Computed values

Crystal, Space group, System, Method, Remark, Result
CdS, "P6₃mc, hexagonal", wurtzite-type crystal structure, DFT (PBEsol), -, cell parameter a 4.124 Å; unit-cell parameter c 6.712 Å
amorphous oxide of In and Ga in the atomic ratio 1:2, -, "O atom (bonded to 2 In and 2 Ga at 1.90 to 2.28 Å), pristine structure from quench run 6", LAK on r2SCAN geometries, "such values missed their lab check; a learned potential made the glass; the sign means little, as η is near 1", C_Q(¹⁷O) -1.72 MHz
"isolated Co adatom on fully H-terminated diamond(111), one H per top C atom", -, -, transition-state theory on PBEsol, "the same calculation in r2SCAN+rVV10 missed its lab check on barriers; it has partly or wholly broken a bond of the surface; the prefactor is assumed, and may be tenfold off", hopping rate per path in the easiest direction at 25 °C 0.19 s⁻¹; hopping rate per path in the easiest direction at 100 °C 130 s⁻¹; hopping rate per path in the easiest direction at 250 °C 220000 s⁻¹; hopping rate per path in the easiest direction at 400 °C 1.5e+07 s⁻¹
alpha-Al₂O₃, "R3̄c, rhombohedral", "Mg_Al–N_O, charge 0, spin 1, about C1 symmetry, nucleus: Al with 5 O at 1.80 to 1.94 Å and 1 N at 2.25 Å, 2.25 Å from the atom with the most spin", PBEsol on HSE06 geometries, the isotropic part lacks core polarization, isotropic component of the aluminum-27 hyperfine interaction -5.65 MHz; ²⁷Al anisotropic hyperfine constant b (A∥ = a + 2b) 2.04 MHz
α-TeO2, P41212, "vanadium (V, which isn't a vacancy) on Te's site", DD-RSH-CAM, a further charge may be stable; this method missed its lab check, highest stable defect charge state 1 e; minimum stable charge q_min -3 e
HfN, "Fm3̄m, cubic", "Sc replacing Hf at the metal-centered coherent twin boundary (cations on the twin plane), (111),", DFT (r2SCAN), not checked against measurements, "E_seg at the site nearest the fault plane, negative for binding 0.441 eV; minimum segregation energy among sites near the fault, negative if attractive -0.005 eV; Δγ per 1% of sites (dilute random solution estimate) 7.1 mJ/m²"
the reaction MoH(Cp)* → Mo(Cp)* + H* on Mo/Si-terminated tetragonal MoSi2(110), -, -, rev-vdW-DF2, this method puts whole depositions too far uphill, "energy change of the surface reaction, each species adsorbed on its own 0.81 eV"
zinc blende GaAs, "F4̄3m, cubic", "Se_As–Vac_Ga, Q = -1, S = 1/2, point group ~Cs", DD-PBE0 on HSE06 geometries, probably depends on the cell's size, integrated spin density summed over all As sites 0.83 electrons; integrated spin density summed over all Ga sites 0.16 electrons; integrated spin density summed over all Se sites 0.01 electrons
amorphous In-Ga oxide (In:Ga = 1:5), -, "Ga atom (bonded to 4 O; to 5 O without the defect; 2.72 Å from the defect) at interstitial H (charge +1; as a hydroxyl; nearest metals Ga at 2.3 Å, Ga at 2.5 Å, Ga at 2.6 Å, Ga at 2.7 Å and Ga at 2.9 Å)", HSE06 on r2SCAN geometries, "such values missed their lab check; a learned potential made the glass; the sign means little, as η is near 1", ⁷¹Ga QCC (C_Q) 21.8 MHz
amorphous oxide of In and Zn in the atomic ratio 5:1, -, "O atom (bonded to 3 In; 3.32 Å from the defect) at an O vacancy holding two H (charge +2; as one H on metal and a hydroxyl; the missing O was bonded to 2 In and 1 Zn; nearest metals Zn at 1.8 Å, In at 2.2 Å, In at 2.5 Å, In at 3.4 Å and In at 3.4 Å)", DFT (r2SCAN), "not checked against measurements; a learned potential made the glass; without the cell's charged background, about 0.2 eV higher per unit of positive charge; with the core hole its sign may differ", initial-state O 1s core-level shift (CLS) from the mean O binding energy in the defect-free film -0.39 eV; initial-state O 1s core-level binding energy shift relative to the same atom in the defect-free structure 0.01 eV
reaction Rh(CH2CHCHCH2)(Cp)* → Rh(Cp)* + CH2CHCHCH2* on Rh(100), -, -, optB88-vdW//rev-vdW-DF2, "the same calculation in rev-vdW-DF2 missed its lab check; an adsorbate's ring lies on the surface, and has nearly left its metal; it probably has a faster way to split", activation energy from the adsorbed reactant 0.65 eV
wurtzite AlN, "P6₃mc, hexagonal", "O_N–Y_Al, charge -1, atom: Y with 4 N at 2.17 to 2.88 Å and 1 O at 2.18 Å, part of the defect", HSE06 ΔSCF on r2SCAN geometries, "such values missed their lab check, which had only other elements", Y 3d core-level shift with respect to Y_Al in the 0 charge state -1.13 eV
one Br atom on freestanding h-BN monolayer with a 4-atom nanopore (one N and its 3 nearest neighbours missing), -, sitting at the deepest site available to it, HSE06-D3(BJ) on r2SCAN+rVV10 geometries, bonds of the sheet break open, "total m_spin 1 Bohr magnetons; largest antiparallel local magnetic moment (magnitude, within the PAW sphere) 0.55 Bohr magnetons; m_max in the PAW sphere 0.63 Bohr magnetons; calculated Γ–Γ electronic gap with 68 membrane atoms per supercell 1.65 eV"
ordered Ga₀.₂₅Al₀.₇₅P, "P4̄3m, cubic", "Clᵢ defect, ordered alloy", DFT (r2SCAN), -, "net atomic charge of Cl from Bader analysis, defect charge state +1 -0.77 e; net atomic charge of Cl from Bader analysis, defect charge state -1 -1.01 e"
clean (101) facet of anatase-phase TiO₂, -, "ordered monolayer of the carboxylic acid C12H24O3 (R-COOH → RCOO* + H*, R = 11-hydroxyundecyl, H* on a surface anion), coverage 3.45 molecules nm⁻², 2 per surface cell", r2SCAN+rVV10 on rev-vdW-DF2 geometries, this kind of calculation missed its lab check; such changes were mostly too negative, "vacuum level shift ΔE_vac on coating, excluding band bending -2.16 eV"
"NbN(100), initially unterminated, after 7.7 N/nm² were exchanged for 3 F each", -, "removal of one surface atom as Nb(g), cell area 0.78 nm²", r2SCAN+rVV10, "not checked against measurements; a rebuilt layer, which a real surface needn't reach; an upper bound; its electronic state is in doubt; r2SCAN+rVV10's magnetism here may be an artefact; the slab may be too thin", "removal energy at the easiest site found, with any ligands taken from the surface 9.37 eV"
bcc W Σ5 (310)[001] symmetrical tilt grain boundary containing Al, -, "substitutional at W site, 3.15 solute atoms/nm²", LAK + Landauer transport, the same calculation in r2SCAN missed its lab check on pure metals' clean boundaries; may not be converged, RA_doped − RA_clean 0.49 fΩ m²; resistance–area product (RA) 1.78 fΩ m²; mean reflection coefficient for electrons 57.6 %; Landauer conductance divided by cross-sectional area 0.3247 ×10¹⁵ S/m²
PtCl2(CO)2 adsorbed on Si-terminated PtSi(011) (axes b < a < c) precovered with 3.8 CH3 per nm², -, A = 1.58 nm², r2SCAN+rVV10//rev-vdW-DF2, "the same calculation in rev-vdW-DF2 missed its lab check on clean surfaces; the layer rearranges into a higher form than its reference, and a lower one may exist; an adsorbed state may be short-lived; it may split as it lands", ΔE_ads (negative for stable adsorption) -0.80 eV
O vacancy near the amorphous SiO₂/β-Ga₂O₃(2̄01) interface, -, "5.1 Å into the amorphous SiO2 from interface 1, total charge +1, reaction: Si-H-Si → Si-Si + H on a nearby anion", r2SCAN + harmonic transition-state theory, one path at one site in one model; the products have a lower arrangement; only H's modes are counted; no tunnelling; not checked against measurements, "ratio of reverse rate constants for H and D, kr(H)/kr(D), at 125 °C 4.4; ratio of reverse rate constants for H and D, kr(H)/kr(D), at 400 °C 2.5"
"GaMe3 adsorbed on InP(100)-(2×2), ending in P dimers with one H each", -, "adsorbed as the whole molecule, 0.72 per square nanometre", r2SCAN+rVV10, "at best metastable, as a reacted form is lower in r2SCAN+rVV10", "min. d(Ga–P), adsorbate Ga to surface P 2.53 Å; largest adsorption-induced change in Ga-C bond length 0.050 Å"
TiSi₂, "Fddd, orthorhombic", Sb_Ti defect, DFT (r2SCAN), not checked against measurements, "Sb impurity formation energy, referenced to bulk Sb and bulk Ti 5.62 eV"
CH₃O* on Co/Si-terminated CoSi₂(110), -, A = 1.21 nm², rev-vdW-DF2, the surface itself rearranges; at best metastable in rev-vdW-DF2; lies above a mixture of thinner and denser layers in rev-vdW-DF2, "work function at an adsorbate density of 11.5 nm⁻² 2.85 eV; mean net charge per adsorbate from Bader analysis, coverage 11.5 per nm² -0.80 e"
amorphous oxide of In and Zn in the atomic ratio 1:5, -, "O atom (bonded to 2 In and 2 Zn at 1.98 to 2.20 Å), pristine structure from quench run 3", r2SCAN with semicore states, "such values missed their lab check; a learned potential made the glass; the sign means little, as η is near 1", C_Q(¹⁷O) -2.86 MHz
Se_N at an interfacial N dangling bond with Al2Ga back-bonds in Si₃N₄ on the polar faces of Al₀.₂₅Ga₀.₇₅N, -, "depth 1.0 Å in the Al₀.₂₅Ga₀.₇₅N, N-polar (0001̄) face against Si₃N₄, interface 2", HISS, one site in one model; shallow levels aren't counted; the carrier is trapped on other atoms nearby; its depth differs with its charge, "q(EF = E_VBM), Al₀.₂₅Ga₀.₇₅N 2 e; stable defect charge state at EF = EC of Al₀.₂₅Ga₀.₇₅N 0.00 e"